Simulation summary

| Formula | Symmetry | Functional | Formation energy [eV atom⁻¹] |
|---|---|---|---|
| Mg2Ni3As | R-3m | optB88-vdW | -0.38 |